First-principles data

Crystal; Case; Functional; Remark; log10 P at 200 °C for that cell (dilute-gas permeability P in mol/(m·s·Pa)); log10 P at 400 °C for that cell (dilute-gas permeability P in mol/(m·s·Pa)); log10 P at 900 °C for that cell (dilute-gas permeability P in mol/(m·s·Pa))
amorphous SiO2 of low density; one Kr atom, at one cell's bottleneck, in a ring of 9 Si and 9 O atoms, centred 2.76 Å from the nearest atom of the undisturbed glass, closest contact Kr to O 2.98 Å; transition-state theory on r2SCAN+rVV10; "not checked against measurements; the glass is a bond-switching model; uncertain by an order of magnitude or more; a real film may be far more permeable"; -14.8; -14.5; -14.2